Calculated properties

- La2RhTe [R-3m]: r2SCAN+rVV10 electric field gradient (EFG) V_zz at tellurium nuclei 6.57 ×10²¹ V/m², EFG asymmetry parameter η at the Te site 0.00
- YCeO₂I₂ [P4mm]: r2SCAN+rVV10 electric field gradient (EFG) V_zz at yttrium nuclei 9.62 ×10²¹ V/m², EFG asymmetry parameter η at the Y site 0.06, electric field gradient (EFG) V_zz at oxygen nuclei -1.31 ×10²¹ V/m², EFG asymmetry parameter η at the O site 0.21, abs(C_Q) for O 0.812 MHz, highest-frequency O NQR line 0.242 MHz